Simulation summary

With LAK on r²SCAN geometries, we obtain for an In atom (bonded to 5 O; 3.22 Å from the defect) at an O vacancy holding one H (charge -1; as H on metal; the missing O was bonded to 2 In and 1 Ga; nearest metals Zn at 1.5 Å, In at 1.9 Å, Zn at 2.1 Å, Zn at 2.6 Å and Ga at 3.0 Å) in InGaZnO$_{4}$ quenched into the amorphous state at 270 K ps⁻¹ (remark: such values missed their lab check, which had only other elements; a learned potential made the glass; metals trap two of the electrons, and in HSE06 such forms are almost never as stable as charge +1; includes a lasting rearrangement of the glass) a nuclear quadrupole interaction constant C_Q(¹¹⁵In) of 171 MHz.